γ-indium monoselenide by r²SCAN+D4 -> volume 30 Å³/atom